{"compound": "AgNdO2", "space_group": "No. 166", "method": "HSE06 with spin-orbit coupling where it matters, at 300 K", "remark": "without spin-orbit coupling", "density-of-states mass of the electrons in HSE06 [mₑ]": 0.64}
{"compound": "Be2GeO18Si7", "space_group": "No. 1", "system": "carriers: electrons", "method": "HSE06 with spin-orbit coupling where it matters, at 300 K", "density-of-states mass of the electrons in HSE06 [mₑ]": 0.61}
{"compound": "InTe2Y", "space_group": "No. 166", "system": "carriers: both", "method": "HSE06 with spin-orbit coupling where it matters, at 300 K", "density-of-states mass of the electrons in HSE06 [mₑ]": 2.22, "density-of-states mass of the holes in HSE06 [mₑ]": 0.16}
{"compound": "Ba3(AsO4)2 (barium arsenate)", "space_group": "No. 166", "method": "HSE06 with spin-orbit coupling where it matters, at 300 K", "density-of-states mass of the electrons in HSE06 [mₑ]": 0.40}
{"compound": "GeTe3O8", "space_group": "Ia-3", "system": "carriers: electrons", "method": "HSE06 with spin-orbit coupling where it matters, at 300 K", "density-of-states mass of the electrons in HSE06 [mₑ]": 1.06}
{"compound": "Al5Ga2IrO12", "space_group": "No. 146", "method": "HSE06 with spin-orbit coupling where it matters, at 300 K", "density-of-states mass of the electrons in HSE06 [mₑ]": 0.39}
{"compound": "alpha-gallium oxide", "method": "HSE06 with spin-orbit coupling where it matters, at 300 K", "density-of-states mass of the electrons in HSE06 [mₑ]": 0.26}
{"compound": "Ruddlesden–Popper Ba3O7Sn2", "method": "HSE06 with spin-orbit coupling where it matters, at 300 K", "density-of-states mass of the electrons in HSE06 [mₑ]": 0.38}
{"compound": "BeSiN2 (beryllium silicon nitride)", "space_group": "No. 115", "method": "HSE06 with spin-orbit coupling where it matters, at 300 K", "density-of-states mass of the electrons in HSE06 [mₑ]": 0.54}
{"compound": "GaPO4", "space_group": "P21/c", "system": "carriers: electrons", "method": "HSE06 with spin-orbit coupling where it matters, at 300 K", "density-of-states mass of the electrons in HSE06 [mₑ]": 0.56}
{"compound": "Mg3O4Zn", "space_group": "No. 221", "method": "HSE06 with spin-orbit coupling where it matters, at 300 K", "density-of-states mass of the electrons in HSE06 [mₑ]": 0.30}
{"compound": "2H-CuO2Y", "space_group": "No. 194", "method": "HSE06 with spin-orbit coupling where it matters, at 300 K", "density-of-states mass of the electrons in HSE06 [mₑ]": 1.78}